We ran transition-state theory on RPBE//r2SCAN+rVV10 on the etch step *OH + *OH → *O + H2O(g) (H2O forming from OH and a neighbouring OH; once the site has reacted with 2 HBr) on bare tetragonal SrTiO3(001), TiO2-ended (1.21 nm² cell) (remark: not checked against measurements; the initial surface may have a lower form; the products lie above the transition state) and found that its log10 of the rate constant of crossing the barrier in s⁻¹ (25 °C) is 0.5, its log10 of the rate constant of crossing the barrier in s⁻¹ (250 °C) is 5.8 and its log10 of the rate constant of crossing the barrier in s⁻¹ (600 °C) is 8.6. We ran HSE06 on r2SCAN geometries on an O atom (bonded to 1 In, 2 Ga and 1 Zn; 3.55 Å from the defect) at interstitial H (charge -1; as H on metal; nearest metals Zn at 1.7 Å, Ga at 1.8 Å, Zn at 2.7 Å, Ga at 2.9 Å and Zn at 3.0 Å) in a-InGaZnO4 (remark: such values missed their lab check; a learned potential made the glass; usually not the lowest form at this charge) and found that its quadrupole coupling C_Q of ¹⁷O is 0.98 MHz. When I adatom on the Al-terminated (110) surface of Al3Ti is calculated with RPBE//rev-vdW-DF2 (remark: the same calculation in rev-vdW-DF2 missed its lab check on binding energies), the harmonic free energy of adsorption at 10 Pa (200 °C) is -1.33 eV, the harmonic free energy of adsorption at 10 Pa (300 °C) is -1.12 eV and the harmonic free energy of adsorption at 10 Pa (400 °C) is -0.92 eV. We ran optB88-vdW//rev-vdW-DF2 on the reaction SiFI2* → SiFI* + I* on Si/Ti-terminated C54-TiSi2(131) (axes a < b < c) (remark: the same calculation in rev-vdW-DF2 missed its lab check; the barrier may be far too high, as the path may not begin at the reactant's lowest pose) and found that its activation barrier from the adsorbed reactant is 0.26 eV. When an In atom (bonded to 6 O; 3.23 Å from the defect) at interstitial H (charge +1; as a hydroxyl; nearest metals In at 2.6 Å, In at 2.7 Å, In at 2.9 Å, In at 3.0 Å and In at 3.2 Å) in indium zinc oxide (amorphous, 5 In per 1 Zn) is calculated with HSE06 on r2SCAN geometries (remark: such values missed their lab check, which had only other elements; a learned potential made the glass; the sign means little, as η is near 1), the quadrupole coupling C_Q of ¹¹⁵In is 191 MHz. When the surface reaction cyclo[C(C(CH2)(CH3))CHCHC(CH2)CHCH](a) → cyclo[C(C(CH)(CH3))CHCHC(CH2)CHCH](a) + H(a) on the Ru(0001) facet is calculated with rev-vdW-DF2 (remark: not checked against measurements), the reaction energy (each species adsorbed separately) is -0.22 eV. When the gas-phase dissociative electron attachment e⁻ + MeOH → OCH3⁻ + H (parent molecule: methanol) is calculated with ωB97M-V//ωB97X-D3(BJ) (remark: not checked against measurements), the thermochemical threshold energy at 0 K is 2.88 eV. We ran B2GP-PLYP-D3(BJ)//ωB97X-D3(BJ) on dissociative electron ionisation of an isolated NiHI molecule giving neutral NiI, H⁺ and 2 outgoing electrons (remark: not checked against measurements) and found that its thermochemical threshold energy at 0 K is 15.19 eV.